crystal, space group, system, functional, electronic DOS in a window of about ±0.4 eV centered on the Fermi energy [states/eV per atom]
B3N2P, P3m1, "neutral P vacancy, 24-atom cell", GFN1-xTB (tight binding), 0.185